[DFT (PBEsol)] C15 Ni₂Zr: density of states within about 0.4 eV of the Fermi level = 1.012 states/eV per atom
[DFT (PBE)] C₂LaRu₃ (P6/mmm, no. 191), neutral Oᵢ center, 36-atom cell: density of states within about 0.4 eV of the Fermi level = 0.384 states/eV per atom
[DFT (PBEsol)] CuFeOSe (P3m1, no. 156), Cl_Se center, 25% Cl (remark: not the ground state): density of states within about 0.4 eV of the Fermi level = 0.688 states/eV per atom, spin polarisation near the Fermi level = -61.07 %, net spin moment of the cell = 16.72 μB, largest spin moment on one atom = 3.684 μB
[DFT (PBEsol)] FeMnNi (P3m1, no. 156): density of states within about 0.4 eV of the Fermi level = 1.399 states/eV per atom
[RPBE] Co₂NiS₄ (I4₁/amd, no. 141), Si_Co center, 1 in 8: density of states within about 0.4 eV of the Fermi level = 0.575 states/eV per atom
[AM05] HfZr4TiN6 (Cm): density of states within about 0.4 eV of the Fermi level = 0.296 states/eV per atom
[rSCAN] Al₃C₃In (P6̄m2, no. 187), Sn_In center, 1 in 4: density of states within about 0.4 eV of the Fermi level = 0.242 states/eV per atom
[DFT (PBEsol)] MoN₂Ti (P6̄m2, no. 187), Sn_Mo center, 12.5% Sn: density of states within about 0.4 eV of the Fermi level = 0.483 states/eV per atom
[DFT (PBEsol)] Al₃CoRhRu (Amm2, no. 38), neutral V_Al center (next to 2 Co, 4 Rh and 2 Ru), 24-atom cell: density of states within about 0.4 eV of the Fermi level = 0.590 states/eV per atom
[DFT (r2SCAN)] HfZrCN (R3m), neutral Zr vacancy, 28-atom cell: density of states within about 0.4 eV of the Fermi level = 0.162 states/eV per atom
[DFT (PBEsol)] CoNiPd2Ge2Si2 (Pm): density of states within about 0.4 eV of the Fermi level = 0.342 states/eV per atom, energy of mixing from CoNi3Ge2Si2 and CoPd3Ge2Si2 in the Pm structure = 41.45 meV/atom
[DFT (r2SCAN)] PtRu₂ (Immm, no. 71), Mn_Ru center, 1 in 18: density of states within about 0.4 eV of the Fermi level = 0.854 states/eV per atom, spin polarisation near the Fermi level = -0.53 %, net spin moment of the cell = 0.724 μB, largest spin moment on one atom = 3.523 μB
[PBE+D3(BJ)] WNbS2Se2 (P-6m2), As substituting for Se, 12.5% As: density of states within about 0.4 eV of the Fermi level = 0.425 states/eV per atom
[DFT (r2SCAN)] IrSn₂ (Fm3̄m, no. 225), Pt_Ir center, 25% Pt (remark: doubtful): density of states within about 0.4 eV of the Fermi level = 0.307 states/eV per atom
[DFT (PBEsol)] NTi: density of states within about 0.4 eV of the Fermi level = 0.394 states/eV per atom
[BLYP] AsMnS₃, free-standing 2D crystal (remark: not the ground state): density of states within about 0.4 eV of the Fermi level = 0.543 states/eV per atom, spin polarisation near the Fermi level = -70.69 %, largest spin moment on one atom = 2.115 μB